| Compound | Space group | Theory | Remark | Shear sound speed (polycrystalline) [km/s] | θ_D from the mean sound velocity [K] |
|---|---|---|---|---|---|
| Al4GaScIn2O12 | #1 | SevenNet-0 (machine-learned potential) | - | 3.716 | 546.4 |
| Ta5NbN3 | Cm | PET-OMAD-S (machine-learned potential) | - | 2.893 | 407.9 |
| Hg3Cd3S3Te2Se | #157 | PET-OMAD-S (machine-learned potential) | - | 1.422 | 156.2 |
| Ga4TeSeS2 | Pm | DFT-LDA | doubtful: it relaxed to a cell whose proportions differ from the given one's by over 8% | 1.513 | 173.7 |
| Ta2WNbMo2C3N3 | Cm | PET-OMat-S (machine-learned potential) | - | 3.707 | 560.6 |
| Mg2CdHg3Te6 | C2 | PET-MAD-S 1.6+D3(BJ) (machine-learned potential) | - | 1.300 | 134.7 |
| GaIn3P2As2 | #42 | SevenNet-0 (machine-learned potential) | - | 2.162 | 242.2 |
| NbTaScYO8 | #3 | MACE-MPA-0 (machine-learned potential) | - | 2.825 | 405.7 |
| ZnCd3Te3Se | #160 | SevenNet-0 (machine-learned potential) | - | 1.338 | 140.2 |
| GaAl3Sb4 | #215 | PET-OMAD-S (machine-learned potential) | - | 2.503 | 269.2 |
| Th2AsPTe2 | #115 | r²SCAN | - | 2.116 | 233.9 |
| AlGa4P5 | #160 | GGA-PBEsol | - | 3.691 | 448.1 |
| cadmium metatantalate | #12 | GGA-PBEsol | - | 2.506 | 352.0 |
| TiNi2Zn2SiO8 | #44 | CHGNet 0.3.0 (machine-learned potential) | - | 3.011 | 461.9 |
| BiFe4V4Sb3 | #215 | GGA-PBEsol | - | 2.503 | 333.6 |
| Zr2AsP3S12 | #6 | GGA-PBE | - | 2.028 | 226.0 |
| BiNbLi2O6 | #146 | GGA-PBE | - | 1.876 | 272.2 |
| Cd2Hg6SSeTe6 | Pm | Stillinger-Weber (force field) | - | 1.480 | 156.2 |
| Zn8Se2TeS5 | #6 | PET-MAD-S 1.6 (machine-learned potential) | - | 2.584 | 309.4 |
| Hg2ZnTe2S | Cm | GGA-PBE | - | 1.562 | 166.4 |
| Sn3GeS6Se2 | #1 | GGA-PBEsol | - | 1.438 | 157.5 |
| PbSbAsO6 | #149 | r²SCAN | - | 2.827 | 392.8 |
| Cu5Pt2NiCo4 | #25 | PET-OMat-S (machine-learned potential) | - | 2.318 | 336.7 |
| Al2Zn2Pt7Pd5 | #121 | PET-OMat-S (machine-learned potential) | - | 1.899 | 258.3 |
| Hf2ZrSnO8 | Immm | MACE-MPA-0 (machine-learned potential) | - | 3.514 | 498.2 |
| TaCu3SeS3 | #160 | PET-OMat-S+D3(BJ) (machine-learned potential) | - | 2.177 | 264.7 |
| Cs3RbAu4 | Im-3m | PET-MAD-S 1.6 (machine-learned potential) | - | 1.056 | 104.1 |
| Sc2YF9 | #164 | PET-MAD-S 1.6+D3(BJ) (machine-learned potential) | - | 3.659 | 468.9 |
| Sn3SiGe4 | #215 | GFN1-xTB (tight binding) | - | 2.147 | 240.3 |
| Sn2Zn4SiGeN8 | #1 | PET-MAD-S 1.6 (machine-learned potential) | - | 3.781 | 546.3 |
| In4ZnMgO8 | #216 | SevenNet-0 (machine-learned potential) | - | 2.830 | 399.4 |
| Ga2InScO6 | #8 | MACE-MPA-0 (machine-learned potential) | - | 3.349 | 480.2 |